Computed values

r2SCAN+rVV10 run on (101) Lu2MoO6 surface (I-42m, No. 121), 15.4 Å thick layer finished: calculated minimum direct band gap = 3.381 eV
DFT-HSE06 run on In5AlAs6 (P31m, No. 157) finished: calculated minimum direct band gap = 0.762 eV
DFT-HSE06 run on Bi3InSe6 (P21/m), (010) surface, 6.2 Å film finished: calculated minimum direct band gap = 1.832 eV
HISS run on SnZrBr6 (R-3, No. 148) finished: calculated minimum direct band gap = 3.011 eV
DFT-HSE06 run on Ga2Ge2O7 (C2/m, No. 12) finished: calculated minimum direct band gap = 4.597 eV, directional harmonic mean hole mass ⟨1/m_h*⟩⁻¹ = 1.731 m0
DFT-HSE06 run on (100) Cd5STe4 surface (Imm2, No. 44), 9.0 Å thick layer finished: calculated minimum direct band gap = 2.255 eV
DFT-HSE06 run on (010) MgCdHgS3 surface (Imm2, No. 44), 4.1 Å thick layer finished: calculated minimum direct band gap = 2.837 eV
DFT-HSE06 run on BeCd2ZnS4 (R3m), (11-20) surface, 3.8 Å film finished: calculated minimum direct band gap = 3.711 eV
HSE06@PBE run on Hf2ZrSe6 (C2/m) finished: calculated minimum direct band gap = 1.338 eV
TASK run on MgIn2Se4 (I-42m), (101) surface, 20.7 Å film finished: calculated minimum direct band gap = 1.961 eV
DFT-PBEsol run on (11-20) KLiPdCl6 surface (P312, No. 149), 6.3 Å thick layer finished: calculated minimum direct band gap = 1.849 eV
DFT-PBEsol run on AgMnO4 (P21/c) finished: calculated minimum direct band gap = 0.636 eV